Computed values

crystal, space group, case, functional, remark, total magnetic moment per atom [μB per atom]
Ca2RhAlO6, C2/m, -, OFR2, -, 0.18
barium ruthenium platinum oxide (BaRuPtO₆), #149, -, HSE06, -, 0.22
OsF2I2, Cmmm, -, r2SCAN+rVV10, -, 0.00
Sc4IrCo, P4/mmm, -, BLYP, -, 0.10
S₃SeSnV, #46, -, HSE06, "doubtful: the run may have ended in a false, metastable or unconverged electronic or spin state", 0.21
WCr2PtC, P4/mmm, -, HSE06, -, 0.00
CCrHf₄N₄, #107, -, HSEsol, -, 0.33
V₅CrFe₄ intermetallic, #123, -, TM, doubtful, 0.23
Fe₃Co₆Ni₂Pd₄ intermetallic, #1, -, HSE06, -, 1.64
LaNiO2, P4/mmm, +0.8% uniaxial strain along [001], optPBE-vdW, -, 0.04
Hf₂CoIn intermetallic, #123, -, SCAN, -, 0.33
V4CuTe8, F-43m, -, r²SCAN, -, 0.53